Computed values

Calculations on a Ge dangling bond (backed by two Si and one Ge) with added H near the interface of SiO2 on relaxed Si0.75Ge0.25(001) (Si0.75Ge0.25 side of interface 1, d = 1.4 Å) with r²SCAN (remark: one site in one model; a lower structure may be missing; the same calculation in HSE06 missed its lab check) yield a binding energy (positive if bound) relative to interstitial H 8.6 Å into the Si0.75Ge0.25 (Fermi level at the VBM of Si0.75Ge0.25) of 1.93 eV, a binding energy (positive if bound) relative to interstitial H 8.6 Å into the Si0.75Ge0.25 (Fermi level at mid-gap of Si0.75Ge0.25) of 2.24 eV and a binding energy (positive if bound) relative to interstitial H 8.6 Å into the Si0.75Ge0.25 (Fermi level at the CBM of Si0.75Ge0.25) of 1.78 eV.